We ran DFT-r2SCAN on the 13 O atoms (those within 4 Å of the defect) at an O vacancy (charge +2; the missing O was bonded to 1 Ga and 3 Zn; nearest metals Ga at 2.2 Å, Zn at 2.7 Å, Zn at 2.8 Å, Zn at 2.8 Å and Zn at 3.1 Å) in amorphous gallium zinc oxide with an atomic Ga:Zn ratio of 1:1 (remark: not checked against measurements; a learned potential made the glass; includes a lasting rearrangement of the glass; without the cell's charged background, about 0.2 eV higher per unit of positive charge) and found that its mean initial-state O 1s binding-energy shift (relative to the same atoms without the defect) is 0.20 eV.

We ran DFT-HSE06 on the Al-Y pair (AlHf–YHf) in monoclinic HfO$_{2}$ (P2$_{1}$/c, #14) (charge -1, spin 1/2, about C1 symmetry, nucleus: O with 1 Al at 1.88 Å, 1 Hf at 2.14 Å and 1 Y at 2.53 Å, with the most spin) (remark: this charge is never the stable one) and found that its principal ¹⁷O hyperfine value (smallest in size) is 27.8 MHz, its principal ¹⁷O hyperfine value (middle in size) is 28.5 MHz, its principal ¹⁷O hyperfine value (largest in size) is -228 MHz and its core-polarization part of the isotropic ¹⁷O hyperfine coupling is 73.2 MHz.

We ran DD-r2SCAN on the C interstitial (C$_{\mathrm{i}}$) in baddeleyite (ZrO$_{2}$) (total spin moment of 0 μB in the +4 charge state and 1 μB in the +3 charge state, with a metastable structure in the +3 charge state) (remark: one charge is never the lowest (negative U)) and found that its mass-weighted displacement ΔQ between the charge states (+4/+3) is 2.38 amu^½ Å and its largest displacement of an atom between the charge states (+4/+3) is 0.28 Å.

We ran ωB97M-V//ωB97X-D3(BJ) (ωB97X-V for some structures) on the reaction MoBr$_{4}$(g) + SiH$_{2}$Cl$_{2}$(g) → Mo(SiHCl$_{2}$)Br$_{3}$(g) + HBr(g) (remark: not checked against measurements) and found that its activation enthalpy at 298 K (from separated reactants, triplet path) is 136.4 kJ/mol.

When randomly distributed Ir_Al substitutional defects in Al$_{3}$Sc (Pm$\bar{3}$m, #221) (Al-site fraction 16%, overall site fraction 12.0/100, no phonons, direction-averaged) is calculated with PBEsol + Kubo-Greenwood, the residual resistivity is 129 μΩ cm and the residual resistivity per defect concentration is 11 μΩ cm per % of sites.

When a Ga atom (bonded to 4 O at 1.83 to 1.88 Å) in amorphous In-Ga-Zn oxide (In:Ga:Zn = 1:4:1) (defect-free, quenched sample 3) is calculated with HSE06 on r2SCAN geometries (remark: such values missed their lab check; a learned potential made the glass), the quadrupole coupling C_Q of ⁷¹Ga is 27.5 MHz.

When one impact of a neutral 25 eV Ar atom on GaN(0001), with three Cl for every four top Ga atoms (incident along the normal, aimed at a point 0.1 Å from the highest Ga atom, on a line that passes 1.78 Å from Cl 1.8 Å above the top and 1.85 Å from Cl 1.8 Å above the top, slab at 0 K, at the moment of the greatest force on the projectile) is calculated with r2SCAN+rVV10 on r2SCAN geometries (remark: not checked against measurements; one trajectory, not a mean), the potential energy (relative to the slab at rest and the projectile far away) is 10.62 eV.

When interstitial O near the a-Al$_{2}$O$_{3}$/a-In$_{3}$GaZn$_{2}$O$_{8}$ interface (2.9 Å into the amorphous Al2O3 from interface 2, bonded to 2 Al + 1 In at charge +2, bonded to 2 Al + 1 Zn at charge -2, Fermi level at the VBM of amorphous In3GaZn2O8, against O2 molecules) is calculated with DFT-r2SCAN (remark: one site in one model; includes a wider rearrangement of the stack; not converged with the cell's size; its depth differs with its charge; not checked against measurements), the formation energy (charge -2) is 2.17 eV.

We ran DD-RSH-CAM on interstitial Cu in stibnite Sb2S3 (Pnma) (remark: a lower state may be missing; a charge may not be stable; this method missed its lab check) and found that its highest stable charge is 2 e and its lowest stable charge is -3 e.

We ran r2SCAN molecular dynamics on one impact of a neutral 50 eV Ar atom on bare Mo(110) (incident at 75° from the normal, on a line that passes 1.79 Å from Mo at the top and 1.24 Å from Mo at the top, slab at 0 K, depths below the host's highest atom, negative above it) (remark: one trajectory, not a mean) and found that its distance from the projectile to its nearest atom (at 0.8 fs) is 4.28 Å, its distance from the projectile to its nearest atom (at 5 fs) is 4.23 Å, its distance from the projectile to its nearest atom (at 9.2 fs) is 4.13 Å, its distance from the projectile to its nearest atom (at 13.4 fs) is 3.79 Å, its distance from the projectile to its nearest atom (at 17.6 fs) is 3.54 Å and its distance from the projectile to its nearest atom (at 21.7 fs) is 3.40 Å.

When SiH2(NEt2)2 adsorbed on Ge(100)-(2×1), with one OH and one H on each dimer, and every OH on the same side of the row (coverage 0.39 per nm², reacted: split into SiC8H22N2O (with OH from the surface, unbound) and H (on Ge), 1 Si-H bond opened) is calculated with HSE06-D3//r2SCAN+rVV10 (remark: not checked against measurements; other products may be lower), the reactive adsorption energy from the gas (negative if exothermic) is -1.92 eV.

When an In atom (bonded to 6 O at 2.08 to 2.45 Å) in amorphous indium gallium oxide with an atomic In:Ga ratio of 2:1 (pristine structure from quench run 7) is calculated with DFT-r2SCAN (remark: such values missed their lab check, which had only other elements; a learned potential made the glass), the quadrupole coupling C_Q of ¹¹⁵In is 172 MHz and the field-gradient asymmetry η is 0.68.

When titanium-doped R3m InGaZnO$_{4}$ with a dopant concentration of 3.1×10²¹ cm⁻³ (25% of the zinc sites) (ordered uncharged dopants of point symmetry m, crystal with separate gallium and zinc layers, r2SCAN-optimized lattice of the undoped material, spin-orbit effects ignored) is calculated with TASK on r2SCAN geometries (remark: not checked against measurements; another form is close in energy, and other methods may prefer it; dopant states pin the Fermi level, so the carrier count is an estimate), the Fermi level above the conduction band edge (undoped host with as many electrons in rigid bands) is 1.774 eV and the density of states at the Fermi level (undoped host with as many electrons in rigid bands) is 3e+21 per eV per cm³.

When the N primary knock-on atom (PKA) in BN (h-BN structure, bonded to 3 B, 192-atom cell, 0 K, r2SCAN+rVV10 lattice parameters, PKA direction [1 -0.27 -0.73 -0.74] in four-index notation, 64° off-bond, 0.7 Å impact parameter on the B atom 4.0 Å ahead) is calculated with r2SCAN molecular dynamics (remark: not checked against measurements), the threshold displacement energy (for any lasting damage) is 28.4 eV and the threshold displacement energy (for a Frenkel pair, not necessarily of the struck atom) is 28.4 eV.

We ran DFT-HSE06 on the Ga-Te pair (GaSi–TeSi) in diamond cubic Si (Fd$\bar{3}$m, #227) (energetically preferred configuration in each charge state) and found that its change in formation energy at a hydrostatic volume change of -1.5% (charge 0) is 132 meV, its change in formation energy at a hydrostatic volume change of +1.5% (charge 0) is -131 meV, its change in formation energy at -1% strain under uniaxial stress along [110] in the most favourable orientation (charge 0) is 32 meV and its change in formation energy at +1% strain under uniaxial stress along [110] in the most favourable orientation (charge 0) is -84 meV.

We ran r2SCAN+rVV10 on the reaction F* + H* → HF(g) (recombinative desorption) at neighbouring atoms of two dimers in one row (Ge-F and Sn-H) on otherwise H-terminated Ge(001)-(2×1) (2.56 nm² surface cell) and found that its zero-point correction to the activation barrier is -0.07 eV and its zero-point correction to the reaction energy (to the separated products) is 0.01 eV.

When out-diffusion of oxygen at the (111) face of iridium (1.7 × 10¹⁴ O atoms/cm², migration from the most favorable site 2.15–4.3 Å deep to the most favorable one no deeper than 2.15 Å) is calculated with BEEF-vdW on rescaled rev-vdW-DF2 geometries (remark: not checked against measurements; magnetic, but relaxed without spin; the saddle leads to a state with a displaced host atom; not the effective barrier, as the route passes a lower minimum that would trap the atom), the energy of the saddle point relative to the starting site (without zero-point energy) is 1.89 eV.

When Pt on Zn's site in Zn4SeS3 (P-43m) (an ordered alloy, with the pure elements as reservoirs) is calculated with DFT-HSE06 (remark: a hybrid suits this metal reservoir poorly; not checked against measurements), the formation energy with Fermi level in mid gap is 2.96 eV, the most stable charge with Fermi level in mid gap is 0.00 e, the formation energy with Fermi level at valence band top (charge +1) is 2.28 eV, the formation energy with Fermi level at valence band top (charge 0) is 2.96 eV, the formation energy with Fermi level at valence band top (charge -1) is 4.71 eV and the formation energy with Fermi level at valence band top (charge -2) is 7.42 eV.

When a Zn atom (with a share of the trapped electrons; neighbours O at 1.93, 2.04 and 2.05 Å; nearest metal Zn at 2.48 Å; 4.13 Å from the defect) at interstitial H (charge -1; as a hydroxyl; nearest metals Zn at 2.3 Å, Zn at 2.4 Å, Zn at 2.6 Å, Zn at 2.7 Å and Ga at 3.0 Å) in amorphous gallium zinc oxide with an atomic Ga:Zn ratio of 1:2 is calculated with r2SCAN ΔSCF (remark: not checked against measurements; a learned potential made the glass; metals trap two of the electrons, and in HSE06 such forms are almost never as stable as charge +1; includes a lasting rearrangement of the glass; without the cell's charged background, about 0.2 eV higher per unit of positive charge), the core-level Zn 2p binding-energy shift (relative to its element's mean in the defect-free film) is -0.45 eV.

We ran transition-state theory on rev-vdW-DF2 with r2SCAN+rVV10's prefactor on a single Al adatom on bare rutile TiO2(110) (remark: the same calculation in r2SCAN+rVV10 missed its lab check on barriers; the adatom is metastable, as it's lower once it enters or rearranges the surface; depends on the slab's thickness) and found that its rate per path of hopping in the second easiest direction (25 °C) is 2.5e-17 s⁻¹, its rate per path of hopping in the second easiest direction (100 °C) is 2.9e-11 s⁻¹, its rate per path of hopping in the second easiest direction (250 °C) is 0.00025 s⁻¹ and its rate per path of hopping in the second easiest direction (400 °C) is 1.7 s⁻¹.

We ran r2SCAN+rVV10 + harmonic transition-state theory on rescaled r2SCAN geometries and vibrations on C migration by the interstitial mechanism in TiAlN2 (I41/amd) (at rest C takes a site of N and pushes that atom out, in the fastest direction, within the (001) plane) (remark: not checked against measurements; most of the impurity would be trapped at vacancies, so a measured diffusivity would be lower) and found that its log10 of the diffusivity in m²/s (100 °C) is -33.1, its log10 of the diffusivity in m²/s (400 °C) is -21.4, its log10 of the diffusivity in m²/s (800 °C) is -16.0, its activation energy of diffusion (Arrhenius slope at 400 °C) is 1.94 eV and its log10 of the diffusion prefactor D0 in m²/s (400 °C) is -6.9.

When the aqueous reaction CH3C(O)OOH + Si(OH)3(SiH2PH2) → CH3COOH + Si(OH)3(OSiH2PH2) (undissociated molecules at 1 mol/L in pure water, no explicit solvent) is calculated with r2SCAN-D4/SMD//B3LYP-D4 (remark: checked against only a few measurements), the Gibbs energy of reaction at 25 °C is -532.6 kJ/mol.

We ran r2SCAN with HSE06 band edges on Si replacing P (SiP) in ordered In$_{0.5}$Al$_{0.5}$P (P$\bar{4}$m2, #115) (remark: such peaks were too low in GaN; this method missed its lab check on levels) and found that its emission peak if radiative (electron capture at charge 0) is 1.32 eV.

We ran ωB97X-D3(BJ) on the transition state of the gas-phase reaction Al(CH3CH(CH3)O)(CH3)2 + SiF(OSiH3)3 → Al(CH3CH(CH3)O)(CH3)F + Si(CH3)(OSiH3)3 (singlet path; second reactant: a molecular model of a fluoride; surface modeled: silica) and found that its Si-C distance (forming bond) is 2.21 Å and its Si-C Mayer bond order (forming bond) is 0.58.

We ran G0W0@ωB97X-D3(BJ)//ωB97X-D3(BJ) on gaseous MoFCl (name: chlorofluoromolybdenum) (remark: not checked against measurements) and found that its binding energy of occupied level 13 (counted from the highest, with levels of like energy grouped) is 35.2 eV.

We ran HISS on the Mg-vacancy pair (MgSi–VO) in α-quartz SiO$_{2}$ (total spin moment of 0 μB in the 0 charge state and 1 μB in the -1 charge state, with a metastable structure in the -1 charge state) (remark: from an extrapolated curve; such values missed their lab check) and found that its relaxation energy (charge -1, from the geometry of charge 0) is 4.19 eV.

When the C-C pair (CP–CP) in zinc blende InP (F$\bar{4}$3m, #216) (charge +2, Cs symmetry, atom: one of the defect's two C, with 1 C and 3 In as neighbours) is calculated with DFT-r2SCAN, the on-site force constant (stiffest axis, with all other atoms held) is 77.1 eV/Å², the on-site force constant (middle axis, with all other atoms held) is 2.78 eV/Å² and the on-site force constant (softest axis, with all other atoms held) is 1.75 eV/Å².

We ran RPBE//rev-vdW-DF2 on the dissociation of adsorbed (CH$_{3}$)$_{3}$CNH$_{2}$ into CH$_{3}$C(CH$_{2}$)(CH$_{3}$)NH$_{2}$* and H* on Ru(0001) bearing 1.3 hexafluoroacetylacetonate per nm² (1.59 nm² cell, hfac: hexafluoroacetylacetonate) (remark: the clean surface's cell may differ in width) and found that its energy of the transition state less that on the clean surface, both relative to the gas is -0.33 eV.

We ran LAK on r2SCAN geometries on an H atom (neighbours Ga at 1.55 Å (which has 4 O), In at 2.02 Å (6 O); nearest O at 2.23 and 2.39 Å) at interstitial H (charge -1; as H on metal; nearest metals Ga at 1.5 Å, In at 2.0 Å, In at 2.8 Å, Ga at 3.1 Å and In at 3.5 Å) in amorphous indium gallium oxide with an atomic In:Ga ratio of 1:1 (remark: such values missed their lab check, which had only other elements; a learned potential made the glass; usually not the lowest form at this charge) and found that its quadrupole coupling C_Q of ²H is 0.107 MHz and its field-gradient asymmetry η is 0.12.

We ran RPBE//rev-vdW-DF2 on the reaction RuCp2(g) + 3 Al(C2H5)3(g) → RuAl(s) + 2 AlCp(g) + 6 C2H4(g) + 3 C2H6(g) + 3/2 H2(g) (remark: this method missed its lab check, putting depositions too far uphill) and found that its electronic reaction energy is 2.36 eV, its reaction free energy with each gas at 1 bar (200 °C) is -3.57 eV, its reaction free energy with each gas at 1 bar (300 °C) is -4.68 eV and its reaction free energy with each gas at 1 bar (400 °C) is -5.76 eV.

When an O atom (bonded to 2 In and 1 Ga at 1.84 to 2.18 Å) in amorphous In-Ga-Zn oxide (In:Ga:Zn = 1:2:1) (defect-free, quenched sample 8) is calculated with DFT-r2SCAN (remark: such values missed their lab check; a learned potential made the glass), the quadrupole coupling C_Q of ¹⁷O is 5.16 MHz and the field-gradient asymmetry η is 0.28.

We ran DFT-PBEsol on the band of the symmetric N-H stretch of weakly hydrogen-bonded NH2 bonded to Si (7 modes per cell) at the reacting site before the step N-H* + HfI4 → N-HfI3* + HI on (0001) face of beta-Si$_{3}$N$_{4}$ carrying 6.0 NH$_{2}$ sites and 6.0 NH sites per nm² (cell area 1.5 nm²) (remark: not checked against measurements) and found that its infrared intensity (per cell, field normal to the surface) is 16 km/mol.